Calculated properties

HSEsol predicts that cobaltite (CoAsS) has a calculated widest band gap in the vicinity of the Fermi level of 1.677 eV and a calculated HOMO-LUMO gap of 1.677 eV. Experimentally, it has a band gap of 0.5 eV (cobaltite).
r2SCAN+D3(BJ) predicts that TaMoSe4 in C2/m has a cell parameter a of 26.36 angstrom, a b lattice parameter of 3.385 angstrom, a c of 5.871 angstrom, a density ρ of 7.707 g/cm^3, a mean nearest-neighbor separation of 2.550 angstrom and a conventional unit-cell parameter β of 102.7 deg.
PBEsol+D3(BJ) predicts that U2W(100) in I4/mmm (film thickness 6.8 Å) has a work function of 3.62 eV.
DFT (r2SCAN) gives a sheet of In3Ga5Se4S4 in Pm (2 layers) (remark: doubtful) an E_vac − E_CBM of 4.02 eV.
r2SCAN+SOC gives As substituting for N (site 3 of 5) in InGa5N5Sb in P3m1 (1 in 15) a substitution energy of 1.32 eV.
PET-OMat-S (machine-learned potential) gives Pt4Ni3Ga in I4/mmm a C44 of 95.62 GPa, a Poisson's ratio (Voigt–Reuss–Hill average) of 0.344, a speed of sound (longitudinal, polycrystalline) of 4.418 km s⁻¹, a polycrystalline shear wave velocity of 2.157 km s⁻¹ and a Debye temperature from elastic wave velocities of 301.6 K.
DFT (r2SCAN) predicts that the Sb_P defect in Rh4SiP in R-3m (1-in-4 replacement) has a substitution energy of 2.10 eV.
DFT (PBEsol) predicts that HfNi3Zn2 in P-3m1 has a C33 of 265.5 GPa, a C44 of 26.64 GPa, a Poisson's ratio (Voigt–Reuss–Hill average) of 0.421, a speed of sound (longitudinal, polycrystalline) of 4.433 km s⁻¹, a polycrystalline shear wave velocity of 1.640 km s⁻¹ and a Debye temperature from elastic wave velocities of 236.9 K.
DFT (PBEsol) predicts that TaRh2(001) in Pnma (film thickness 4.1 Å) has a surface energy γ of 2.58 J m⁻².
PET-OMat-S (machine-learned potential) gives a neutral B interstitial in Ga2Al2BAs5 in Cm (30-atom cell, from the pure elements) an energy of formation of 1.54 eV.
optPBE-vdW predicts that LiRuO3 in R-3c has a calculated band gap of 0.00 eV.
DFT (PBEsol) predicts that Cs2NaVO4(010) in P21/m (film thickness 6.1 Å) has an E_vac − E_CBM of 1.05 eV.